Calculated properties

compound & space group & case & method & remark & result \\
\hline
ordered HgS0.2Se0.2Te0.6 & R3m, #160 & -1% uniaxial strain along [0001] & r2SCAN meta-GGA & - & volume 32 Å^3/atom \\
ordered Sc$_{0.5}$In$_{0.5}$N & P3m1 & uniaxial [1$\bar{1}$00] strain of -4.5% & AM05 & - & volume 15 Å^3/atom \\
InAl$_{3}$N$_{2}$As$_{2}$ & P3m1 & shear strain of +2.4% between the [1$\bar{1}$00] and [11$\bar{2}$0] directions & DFT (PBEsol) & without LO-TO splitting & ω$_{max}$(Γ) 667 cm^-1 \\
MoV2TaC4 & Pmm2 & - & r2SCAN meta-GGA & - & density of states within about 0.2 eV of the Fermi energy 0.469 states/eV per atom \\
La2Ga2O2Se3S & Pmc21 & - & HISS & - & computed bandgap energy 3.1 eV \\
CsRb$_{2}$RhF$_{6}$ & R$\bar{3}$ & - & r2SCAN meta-GGA & - & Debye temperature from elastic wave velocities 147.8 K \\
Mo$_{5}$Ru & P4/mmm & - & HSE03 & - & computed bandgap energy 0.0 eV \\
Zr$_{2}$Pd$_{2}$LiAg & Amm2 & - & HSE06 hybrid DFT & - & volume 18 Å^3/atom \\
In$_{2}$Sc$_{2}$Ni & Fmmm & - & r2SCAN meta-GGA & doubtful: the k-mesh, or the interpolation on it, may be too coarse & unit cell dimension a 4.459 Å; unit-cell parameter b 4.423 Å; unit-cell parameter c 20.60 Å; volumetric mass density 6.184 g/cm³; mean NN distance 2.882 Å; average nearest-neighbor distance around In (CN = 12) 3.244 Å \\
ZrMoN & P4/nmm & at 4 GPa & optB88-vdW & - & volume 13 Å^3/atom \\
Ba$_{2}$Cu$_{2}$In & Immm & - & DFT (PBEsol) & - & Debye temperature from elastic wave velocities 174.1 K \\
Ti$_{4}$AuAsC$_{2}$ & P$\bar{6}$m2 & at the lattice parameters of Ti$_{4}$AuAsN$_{2}$ & r2SCAN meta-GGA & - & intrinsic resistivity at 300 K 56 μΩ·cm \\
LiFeF$_{6}$ & R$\bar{3}$ & - & DFT (PBEsol) & - & bulk modulus K 16 GPa \\
Mo$_{3}$SSe$_{3}$Te$_{2}$ & P3m1 & - & rVV10 & - & bulk modulus K 44 GPa \\
LiScSn$_{2}$O$_{6}$ & R3 & uniaxial [0001] strain of +1.2% & rigid-ion Morse (force field) & - & lowest Γ-point phonon frequency excluding acoustic modes (imaginary reported as negative) 161.2 cm^-1 \\
Ba$_{2}$Zn$_{2}$AsSbF$_{2}$ & P4mm & uniaxial [100] strain of -0.5% & DFT (PBEsol) & without LO-TO splitting & ω$_{max}$(Γ) 254 cm^-1 \\
NaPS & P2$_{1}$/m & - & SevenNet-0 (machine-learned potential) & - & volume 23 Å^3/atom \\
Zr$_{2}$RuSi$_{2}$ & Immm & - & PET-OMat-S (machine-learned potential) & - & lowest Γ-point phonon frequency excluding acoustic modes (imaginary reported as negative) 151.6 cm^-1 \\
Nb2SiC & P63/mmc & - & r2SCAN meta-GGA & - & volumetric mass density 6.738 g/cm³; mean NN distance 2.325 Å; unit cell dimension a 3.230 Å; unit-cell parameter c 12.33 Å; mean distance d$_{avg}$ of the 12 nearest atoms from the Si site 2.940 Å \\
In$_{4}$P$_{2}$AsSb & P3m1 & -3% (0001) biaxial strain, out-of-plane dimension fixed & r2SCANh+SOC & - & computed bandgap energy 0.3 eV \\
Ba$_{2}$CdB$_{2}$O$_{6}$ & C2/m & uniaxial [010] strain of +2% & r2SCAN+rVV10 & - & strain energy per atom 2.741 meV atom⁻¹; tension-positive uniaxial stress 3.262 GPa \\
MgY2O4 & Cmcm & - & r2SCAN meta-GGA & - & computed bandgap energy 3.8 eV \\
Hf4N4At3Br & Fmm2 & - & rVV10 & - & bulk modulus K 44 GPa \\
ordered Al$_{0.25}$In$_{0.75}$N & P$\bar{4}$3m & - & HISS & without LO-TO splitting & ω$_{max}$(Γ) 678 cm^-1 \\